Au3Cu2La3 (space group Cmcm, #63)
functional: r²SCAN
reflectivity at 450 nm: 43 %
reflectivity at 550 nm: 54 %
reflectivity at 633 nm: 62 %
reflectivity at 650 nm: 63 %

Al3Pd4Mn (space group R-3m, #166)
functional: r²SCAN
reflectivity at 450 nm: 37 %
reflectivity at 550 nm: 50 %
reflectivity at 633 nm: 59 %
reflectivity at 650 nm: 62 %